Calculations on a (100)-oriented orthorhombic LaFeO3 surface with r2SCAN+U yield a surface energy σ of 1.2 J/m².
Calculations on a (201)-oriented U2C2Se surface (C2/c) with r2SCAN+rVV10 yield a surface energy σ of 1.4 J/m².
Calculations on CaCdO2 (Pnma) (spin polarization neglected) with r2SCAN yield a volume per atom of 13 Å³ per atom.
Calculations on a (110)-oriented Cu2InO4 surface (I41/a) with r2SCAN yield a surface energy σ of 1.5 J/m².